First-principles data

PBEsol + Boltzmann transport gives CsCl-type RuAl(110) capped with a thin melt-quenched SiO2 layer (layer of 39 atoms per nm², mean of 2 samples, 101 Å² surface cell) (remark: the same calculation in r2SCAN missed its lab check on pure metals; a learned potential made the layer) a surface diffuseness 1 − p (0 = fully specular) of 0.720, a one surface's contribution to (ρ − ρ0)d in a thick film, averaged over all current directions of 7.82 μΩ cm nm, an excess resistivity × film thickness per surface, thick-film limit, for current flow along [001] of 4.49 μΩ cm nm and an excess resistivity × film thickness per surface, thick-film limit, for current flow along [1-10] of 11.16 μΩ cm nm.
rev-vdW-DF2//r2SCAN+rVV10 gives HfCl4 adsorbed on the hydroxylated (010) surface of β-Ga2O3 bearing 5.8 terminal OH/nm² and 5.8 bridging OH/nm² (coverage 0.73 per nm², intact) (remark: not checked against measurements) an adsorbate binding energy Eb (more negative = stronger binding) of -2.13 eV.
PBEsol on rescaled r2SCAN geometries gives F bound to the Zr vacancy in ZrN (Fm-3m) (F next to 3 Zr and 4 N, including the vacancy's formation, F taken from HF with release of H2, removed Zr referred to the pure element) (remark: not checked against measurements) a solution energy E_sol excluding zero-point energy of 4.89 eV and a solution energy E_sol with r²SCAN ZPE of 4.85 eV.
DD-RSH-CAM predicts that Cu_Hf in tetragonal HfO2 (remark: this charge state isn't settled) has a Cu–O nearest-neighbour bond length for charge +7 of 1.78 angstrom, a Cu off-site displacement, q = +7 of 0.96 angstrom, a Cu–O nearest-neighbour bond length for charge +6 of 1.79 angstrom, a Cu off-site displacement, q = +6 of 0.85 angstrom, a Cu–O nearest-neighbour bond length for charge +1 of 1.91 angstrom and a Cu off-site displacement, q = +1 of 0.31 angstrom.
r2SCAN on HSE06 geometries predicts that B on Si's site next to C on Si's site in β-Si3N4 (P63/m) (charge 0, spin 1/2, about C1 symmetry, nucleus: Si with 4 N at 1.72 to 1.73 Å, 1.72 Å from the atom with the most spin, the lower in isotropic coupling's size of 2 such) has a net unpaired spin inside the atomic Voronoi polyhedron of 0.007 electrons.
PBEsol on rescaled r2SCAN geometries predicts that a free-standing 1.42 nm thick (110) film of NiAl (Pm-3m) (7 atomic layers, 300 K, current along [001]) (remark: not checked against measurements) has a width-normalized ballistic conductance of 18.0 G₀/nm, a ballistic conductance normalised to cross-sectional area of 0.985 ×10¹⁵ S/m², a specific ballistic conductance (G/A) divided by its bulk value of 0.990 and a fraction of bulk conductivity at the same constant scattering time of 0.798.
CCSD(T)//ωB97X-D3(BJ) predicts that gaseous MoH2F3 (name: trifluorodihydridomolybdenum) (remark: not checked against measurements; spin-contaminated) has an electron affinity (vertical) of 1.00 eV.
PBEsol + Boltzmann transport with a constant mean free path gives BaZnSn (P63/mmc) (r2SCAN structure) (remark: the same calculation in r2SCAN missed its lab check; the mean Hall coefficient's sign depends on the scattering that is assumed; so anisotropic that a polycrystal's value can lie far from the mean) an ordinary Hall coefficient R0 at 295 K in a weak field parallel to a (negative for electron-like carriers) of -26.1 ×10⁻¹⁰ m³/C, an initial slope dρ_H/dB of the ordinary Hall resistivity at 295 K for B ∥ c (negative if electron-like) of 9.27 ×10⁻¹⁰ m³/C and an ordinary Hall coefficient R0 in the weak-field limit at 295 K, averaged over directions (negative for electron-like carriers) of -14.3 ×10⁻¹⁰ m³/C.
RPBE at r2SCAN's lattice predicts that Si_N in GaN (charge -1, C3v symmetry) has an average Si–Ga bond length over 4 bonds to the defect Si of 2.194 angstrom.
LDA predicts that polar orthorhombic (Pca21) ZrO2 with Ba on 3.12% of the cation sites and compensating vacancies on 1.56% of the O sites ((111) film at 0% biaxial strain, one quasi-random Zr31BaO63 cell, single domain, axis 1 the long one and 3 along the polarization as counted from fluorite) (remark: not checked against measurements) has an elastic constant C11 of 381 GPa, an elastic constant C22 of 354 GPa, an elastic constant C33 of 348 GPa, an elastic constant C23 of 118 GPa, an elastic constant C13 of 121 GPa and an elastic constant C12 of 152 GPa.
ωB97M-V//ωB97X-D3(BJ) gives the gas-phase dissociative ionization e⁻ + InMe2(vinyl) → InMe(vinyl) + CH3⁺ + 2 e⁻ (remark: not checked against measurements) a thermochemical threshold Eth(0 K) of 12.49 eV.
r2SCAN+rVV10 gives rocksalt GaN with O on 6.25% of the anion sites and compensating vacancies on 2.08% of the cation sites (stress-free, Ga47N45O3 cell) a cell volume normalised by the number of cation sites of 18.65 Å3.
harmonic transition-state theory on r2SCAN+rVV10//rev-vdW-DF2 predicts that the reaction of adsorbed cyclo[C(O)CH2CHCHCHCHCHCH] with adsorbed O to adsorbed cyclo[C(O)CHCHCHCHCHCHCH] and OH on Cu(111) (remark: the same calculation in rev-vdW-DF2 missed its lab check on barriers) has a 200 °C forward rate constant per site at unit coverages, log10(k/s⁻¹) of 5.4, a 300 °C forward rate constant per site at unit coverages, log10(k/s⁻¹) of 6.8, a 400 °C forward rate constant per site at unit coverages, log10(k/s⁻¹) of 7.7 and a lg(k_rev/s⁻¹) at 300 °C, site-normalised, unit coverages of 1.8.
PBEsol on rescaled r2SCAN geometries gives the B–vacancy complex in Ru (P63/mmc) (B next to 8 Ru, including the vacancy's formation, B taken from α-rhombohedral B) (remark: not checked against measurements) a solution energy E_sol excluding zero-point energy of 1.99 eV.
a collision-limit estimate on ωB97M-V//PBE0-D3(BJ) predicts that the gas-phase reaction Ir(acac)(cod) → Ir(cod) + acac (acac: acetylacetonato, cod: 1,5-cyclooctadiene) (remark: not checked against measurements) has a log10 of the upper-bound first-order rate constant (s⁻¹) in the high-pressure limit at 200 °C of -32.5, a log10 of the upper-bound first-order rate constant (s⁻¹) in the high-pressure limit at 300 °C of -23.0 and a log10 of the upper-bound first-order rate constant (s⁻¹) in the high-pressure limit at 400 °C of -16.3.
B3LYP-D4/C-PCM gives the 2nd TS of Ge-Si scission in SiGe wet etching (etchant HF, water solvent, cluster model Ge(OH)3-SiH3) (3 further explicit waters, etchant at 1 mol/L, associative path; at this point: Ge-Si breaks) a Ge(central)–Si(leaving) bond length of 3.581 angstrom and a magnitude of the imaginary vibrational frequency of 79 1/cm.
r2SCAN+rVV10 gives a (111) superlattice of rock-salt MgO and BeO (5 and 1 cation planes in turn, stress-free, space group C2/m) (remark: not checked against measurements) an average bond length at the Mg sites of 2.083 angstrom, a minimum first-shell bond length R_min of Mg of 2.024 angstrom, a Mg-site ECoN of 6, a greatest distance of any Mg atom from its ideal site of 0.55 angstrom, an average bond length at the Be sites of 1.680 angstrom and a minimum first-shell bond length R_min of Be of 1.566 angstrom.
r2SCAN+rVV10 with HSE06 band edges predicts that As_Se in 2H-WSe2 (in the growth that favours it most, with chemical potentials relative to the elements of 0 eV for As and -0.78 eV for Se) (remark: not checked against measurements) has a defect formation energy of the -1 charge state for EF at the valence band edge of 1.05 eV and a defect formation enthalpy with the Fermi energy at midgap of 0.30 eV.
r2SCAN gives Si substituted at the Ru position in non-crystalline Ru37Ta37N26 (mean over sites) (remark: a learned potential made the glass) a QB(Si) of 0.12 e, an atoms-in-molecules (AIM) volume of Si of 13.1 Å3, a magnetic moment on Si of 0.0 μB and a d_min(Si–X), X = any neighbouring atom of 2.12 angstrom.
HSE06 ΔSCF predicts that a Si atom (bonded to 4 O at 1.61 to 1.64 Å; 6.1 Å into the amorphous SiO2 from the interface at the N face (000-1) of GaN) (the lower in binding energy of 2 such) in a stack of GaN capped with SiO2 on its polar surfaces (remark: atoms' shifts narrowly missed their lab check; one small model of the interface; the frozen core made Si's shifts 12% too large in test molecules) has a ΔEB(Si 2p) referenced to the average line position inside the a-SiO2 layer of 0.03 eV.
rev-vdW-DF2 predicts that the reaction Ir(CH2CHCH2)(CO)2* → Ir(CO)2* + CH2CHCH2* on Si-terminated IrSi(011) (axes b < a < c) (remark: this method missed its lab check) has an activation energy from the adsorbed reactant of 0.07 eV.
PBE0-D3(BJ) on r2SCAN+rVV10 geometries gives the reaction Si-O + H2O → Si-OH + H-O of one molecule with one Si-O bond in amorphous SiO2 (at the bond with the lowest transition state found) (remark: barely checked against measurements; a learned potential made the glass; probably about 0.2 eV too low, to judge by coupled cluster on molecules; the attacked bond doesn't fully break) a barrier height from the molecule's lowest-energy configuration adjacent to the bond of 0.80 eV.
RPBE//r2SCAN+rVV10 gives the etch step *Al + *OH + HF(g) + H2O(g) → *Al-F + H2O(g) + H2O(g) (HF turning OH into H2O, with H2O as the proton's relay) on amorphous Al2O3 with an OH coverage of 7.2 nm⁻² (1.11 nm² cell) (remark: not checked against measurements; a better way to the gas may need less; one patch of a glass that a learned potential made; the surface is metastable, as it has a lower form) an energy to desorb both gaseous products of 0.07 eV.
HSE06 (partly with r2SCAN force constants) + T-matrix and Boltzmann transport gives H_i in monoclinic ZrO2 (charge +1, no free-carrier scattering, 1e20 defects/cm³, averaged over directions) (remark: the same calculation in r2SCAN missed its lab check on dopants that give free carriers; the defect's scattering is probably a little low; the host's anharmonic force constants fit less well than usual) a lattice thermal conductivity reduction at 300 K of 3.2 % and an additional thermal resistivity at 300 K of 2.9 m K/kW.